DFT results

When the elementary step H₂O* + * → OH* + H* on Mo₅Si₃(110) with Si termination is calculated with r²SCAN+rVV10//rev-vdW-DF2 (remark: not checked against measurements), the reaction energy (each species adsorbed separately) is -1.14 eV.

When one Cl2 molecule in Si₄O₅N₂ in the amorphous state (energetically preferred site in one glass model, centered 2.42 Å from the nearest atom of the unperturbed network, closest approach Cl–O at 2.84 Å) is calculated with PBE0-D3(BJ) on r²SCAN+rVV10 geometries (remark: not checked against measurements; a learned potential made the glass; for the intact gas, which may also react with the glass), the solution energy (from the free gas, negative if bound) is -0.12 eV.

When the gas-phase dipolar dissociation e⁻ + PH(CF₃) → PH⁻ + CF₃⁺ + e⁻ is calculated with r²SCAN-D4//ωB97X-D3(BJ) (remark: not checked against measurements), the thermochemical threshold energy at 0 K is 10.84 eV.

We ran rev-vdW-DF2 on r²SCAN+rVV10 geometries on one triplet O2 molecule in densified amorphous SiO2 (at one cell's lowest site, centred 2.57 Å from the nearest atom of the undisturbed glass, closest contact O to O 2.79 Å) (remark: not checked against measurements; the glass is a bond-switching model; the search can miss sites where the gas takes an electron or reacts) and found that its solution energy (from the free gas, negative if bound) is -0.03 eV.

When HfCp2Cl2 adsorbed on Ru(0001), with a quarter layer of O in hcp hollows (2×2) (molecular adsorption, coverage 0.99 nm⁻²) is calculated with r²SCAN+rVV10, the deformation energy of the surface is 0.28 eV, the deformation energy of the adsorbate is 1.62 eV, the interaction energy of the deformed adsorbate and surface is -4.27 eV and the nonlocal dispersion term of the adsorption energy is -1.10 eV.

We ran CCSD(T)//ωB97X-D3(BJ) on the unimolecular decomposition of CuHCl(g) to CuCl(g) and H(g) (remark: not checked against measurements) and found that its bond dissociation energy at 0 K is 1.38 eV.

We ran r2SCAN on an O atom (bonded to 1 Ga and 3 Zn at 1.91 to 2.12 Å) in amorphous phase of InGaZnO₄ (270 K/ps quench) (quenched structure 2, no defects) (remark: such values missed their lab check; a learned potential made the glass) and found that its quadrupole coupling C_Q of ¹⁷O is 2.94 MHz and its field-gradient asymmetry η is 0.80.

When samarium-doped Hf₀.₅Zr₀.₅O₂ in the polar Pca2_1 phase, Sm on 18.8% of cation sites with compensating V_O on 4.69% of O sites (stress-free, Hf₁₃Zr₁₃Sm₆O₆₁ SQS supercell, one configuration) is calculated with r2SCAN (remark: not checked against measurements; the polar phase is strongly distorted; a more distorted form of the stress-free polar phase is lower), the mean optical permittivity is 4.69.

We ran rev-vdW-DF2 on Mo(111) slab with adsorbed atomic Cl and found that its zero-point energy change on adsorption is 0.02 eV, its net Bader charge on the adsorbate is -0.63 e, its work function change on adsorption (one adsorbate per 1.2 nm²) is 0.05 eV and its highest harmonic wavenumber of the adsorbate is 237 cm-1.

We ran r²SCAN-D4//ωB97X-D3(BJ) on gaseous WCl2(NH2) (name: amidodichlorotungsten) (remark: the doublet is spin-contaminated, so the true gap may differ much) and found that its electronic energy of the doublet relative to the quartet is 0.37 eV.

We ran PBE0-D3(BJ)//ωB97X-D3(BJ) on the formation of the TaF₂⁺/F⁻ ion pair in electron collisions with free TaF₃ molecules (remark: not checked against measurements) and found that its thermochemical threshold energy at 0 K is 11.20 eV.

When AlCl₂(AsH₃)⁺ formation from gas-phase AlCl₃(AsH₃) (e⁻ + AlCl₃(AsH₃) → AlCl₂(AsH₃)⁺ + Cl + 2e⁻) is calculated with B2GP-PLYP-D3(BJ)//ωB97X-D3(BJ) (remark: not checked against measurements), the thermochemical threshold energy at 0 K is 11.41 eV.

We ran HSE06-D3(BJ)//r²SCAN+rVV10 on the reaction O-H* + InCp → O-In* + CpH (InCp = (cyclopentadienyl)indium) on a-Al₂O₃ with a surface OH coverage of 7.2 per nm² (cell footprint 1.11 nm²) (remark: not checked against measurements; one patch of a glass that a learned potential made; the slab has a lower form) and found that its reaction energy (from the separated reactants to the adsorbed products) is -0.90 eV, its reaction energy (from the separated reactants to the separated products) is -0.34 eV and its desorption energy of the gaseous product is 0.56 eV.

When the etch step (*Si)(*SiH)2SiH + H2O(g) → (*Si)(*SiH)SiH(OH) + *SiH2 (H2O breaking the Si-Si chain bond) on Si(110) with a monolayer of H (one on each outermost Si atom) (computational cell spanning 1.25 nm² in the surface plane) is calculated with RPBE//r²SCAN+rVV10 (remark: not checked against measurements), the adsorption energy before reaction (negative if bound) is 0.05 eV and the reaction energy (from the separated reactants to the product) is 0.80 eV.

When wurtzite AlN with Si on 6.25% of the cation sites and compensating vacancies on 2.08% of the cation sites ((0001) film at 0% biaxial strain, one quasi-random Al44Si3N48 cell, single domain) is calculated with r²SCAN+rVV10 (remark: this method missed its lab check), the piezoelectric constant d33,f of a clamped film (along its normal) is 4.04 pm/V.

When the reaction Si-N + HF → Si-F + H-N of one molecule with one Si-N bond in amorphous SiBCN with 8% H (modelled as Si28B24N54C8H10) (mean over 2 typical bonds) is calculated with r²SCAN+rVV10 (remark: barely checked against measurements; the glass is a bond-switching model; this glass's gap and easiest reactions may be those of defects; probably about 0.2 eV too low, to judge by coupled cluster on molecules; many such bonds gave no path; the molecule may have easier ways to react; at some sites the attacked bond doesn't fully break), the transition-state energy (relative to the free gas and the empty glass) is 0.82 eV and the activation barrier (from the molecule's lowest state beside the bond) is 1.03 eV.

We ran r2SCAN on the Asᵢ defect in CuAu-I ordered In₀.₅Ga₀.₅As (P4̄m2, No. 115) (net charge +1 e, In/Ga ordering on alternate (001) planes, unlike the near-random real alloy) (remark: such values missed their lab check, which had only other elements; one k-point can split like atoms by about 0.3 eV) and found that its initial-state Ga 2p binding-energy shift from the perfect crystal (one atom 4.4 Å from the defect's centre) is 0.03 eV, its initial-state In 3d binding-energy shift from the perfect crystal (one atom 4.5 Å from the defect's centre, the lower in value of 2 sorts there) is 0.23 eV, its initial-state In 3d binding-energy shift from the perfect crystal (one atom 4.5 Å from the defect's centre, the higher in value of 2 sorts there) is 0.37 eV and its initial-state Ga 2p binding-energy shift from the perfect crystal (one atom 4.5 Å from the defect's centre) is 0.16 eV.

When the first saddle point on the reaction path for In–O bond rupture by HCl in water-solvated In(OH)₂(H₂O)-OIn(OH)₂(H₂O) (cluster model for In₂O₃) (3 further explicit waters, etchant at 1 mol/L, its parts already together, a path on which the metal first binds the new group; at this point: In-Cl forms) is calculated with ωB97M-V/SMD//B3LYP-D4, the In-O Wiberg bond order (bond to the leaving group) is 0.41, the intrinsic atomic orbital charge on the central In is 1.59 e, the intrinsic atomic orbital charge on the leaving O is -0.90 e and the In-Cl Wiberg bond order (forming bond) is 0.18.

We ran optB88-vdW//rev-vdW-DF2 on Mo(CO)/MoSi₂(101̄1) (hexagonal phase, Si termination) (remark: the same calculation in rev-vdW-DF2 missed its lab check) and found that its formation energy (against Mo(s), CH4(g), H2O(g) and H2(g)) is 2.06 eV.

When interstitial H in amorphous In-Ga-Zn oxide (In:Ga:Zn = 1:2:1) (171-atom sample no. 7) is calculated with HSE06 (relaxed in HSE06) (remark: a learned potential made the glass; the activation energy is too high, to judge by measurements), the long-range migration barrier from the deepest site (charge +1) is 1.29 eV.

When RhZn (Pm-3m) is calculated with r2SCAN (remark: not checked against measurements), the share of the Fermi surface area (closed hole pockets) is 100 %.

We ran LAK with a full core hole on r²SCAN geometries on an O atom (neighbours In at 2.12 Å (which has 4 O), In at 2.19 Å (5 O), In at 2.26 Å (4 O), In at 2.46 Å (5 O); 2.33 Å from the defect) at an O vacancy (charge 0; the missing O was bonded to 4 In; nearest metals In at 1.5 Å, In at 2.1 Å, In at 2.2 Å, In at 2.6 Å and Zn at 3.7 Å) in amorphous oxide with a metal composition of In:Ga:Zn = 5:1:6 (remark: such values missed their lab check; a learned potential made the glass) and found that its shift of the onset of the O K-edge absorption (relative to the same atom without the defect) is -0.32 eV and its shift of the centroid of the O K-edge absorption (relative to the same atom without the defect) is -0.01 eV.

When the gas-phase reaction AlH3 + H2S → AlH2(SH) + H2 is calculated with r²SCAN-D4//PBE0-D3(BJ) (remark: not checked against measurements; the barrier from the reactants' complex may be much higher), the activation enthalpy at 298 K (one step, from separated reactants) is -28.1 kJ/mol.

We ran r²SCAN-D4//ωB97X-D3(BJ) on the dissociative (e,2e) reaction of gas-phase SiF₃Cl leading to neutral SiF₃ and the Cl⁺ ion (remark: not checked against measurements) and found that its thermochemical threshold energy at 0 K is 17.95 eV.

When O interstitial in amorphous In-Ga-O (In:Ga = 1:5) (site relaxing to a peroxide at q = 0, d(O–Ga) = 1.89 Å and d(O–In) = 2.19 Å on the first O, d(O–Ga) = 1.92, 1.99 Å on the second) is calculated with HISS (remark: a learned potential made the glass; not checked against measurements, and a related check on crystals missed; a single hole may be bound too weakly; one site in one model; a lower form of another sort isn't counted), the transition level below conduction band (0/-1) is 1.25 eV, the transition level below conduction band (-1/-2) is 2.25 eV, the transition level above valence band (0/-1) is 2.92 eV and the transition level above valence band (-1/-2) is 1.93 eV.

We ran r²SCAN + spin-orbit coupling on Li₂PdAl (F4̄3m, No. 216) (cell and coordinates from the r²SCAN meta-GGA) and found that its mean Fermi velocity is 9.71 ×10⁵ m/s.

When the gas-phase dissociation Htfac → CF3C(OH)CHC(O)CH2 + H (parent molecule: trifluoroacetylacetone (enol)) is calculated with r²SCAN-D4//ωB97X-D3(BJ) (remark: not checked against measurements), the bond dissociation energy at 0 K is 3.84 eV.

We ran r²SCAN+rVV10 on a substrate-free HfO₂ film 3 cation layers thick, cut parallel to the (1̄11) plane of the monoclinic P21/c crystal (pristine surfaces, 2D lattice optimized, areas of the initial as-cut cell) (remark: this method missed its lab check) and found that its change from the bulk in the spacing between cation layers 1 and 2 (counted from the surface, mean of both faces) is 1.5 %.

We ran HSE06 on B_{C}–Cᵢ in 4H-SiC (4H polytype, charge 0, spin 1/2, on the quasi-cubic site of C, about Cs symmetry, nucleus: C with 4 Si at 1.85 to 1.89 Å, 2.8 Å from the atom with the most spin, mean of 2 alike) (remark: this charge is never the stable one) and found that its principal ¹³C hyperfine value (smallest in size) is 16.9 MHz, its principal ¹³C hyperfine value (middle in size) is 17.1 MHz, its principal ¹³C hyperfine value (largest in size) is 22.4 MHz and its core-polarization part of the isotropic ¹³C hyperfine coupling is -1.18 MHz.

When CH₃C(CH₃)NCH* on Ni/Si-terminated NiSi(111) is calculated with RPBE//rev-vdW-DF2 (remark: the same calculation in rev-vdW-DF2 missed its lab check), the formation energy (against CH4(g), NH3(g) and H2(g)) is 4.40 eV.

We ran transition-state theory on r²SCAN+rVV10 on the reaction Zr-O + H2O → Zr-OH + H-O of one molecule with one Zr-O bond in ZrSiO₄ in the amorphous state (one bond selected for low ETS, r = 2.07 Å, CN(attacked Zr) = 5 O, CN(leaving O) = 3 Zr, θ(Zr–O–Zr) = 99° and 155° relative to the bond) (remark: not checked against measurements; a learned potential made the glass; other bonds change too; the search is unsure in glasses with a metal; the attacked bond doesn't fully break; no tunnelling or back reaction) and found that its log10 of the rate constant in s⁻¹ (once the molecule is beside the bond, 400 °C) is 10.8, its log10 of the rate per bond in s⁻¹ (in equilibrium with the gas at 1 bar, 400 °C) is 10.8, its log10 of the rate constant in s⁻¹ (once the molecule is beside the bond, 900 °C) is 11.9 and its log10 of the rate per bond in s⁻¹ (in equilibrium with the gas at 1 bar, 900 °C) is 9.0.

When the reaction pyridine → C5H5N* (in which its C bonds to the surface's O) on amorphous-like RuO₂ layer on Ru(0001) with 3.8 surface OH per nm² (modelling Ru's native oxide) (cell footprint 1.57 nm²) is calculated with r²SCAN+rVV10 (remark: one patch of a glass that a learned potential made), the length of the new C-O bond in the product (shorter of two) is 1.44 Å and the length of the new C-O bond in the product (longer of two) is 1.45 Å.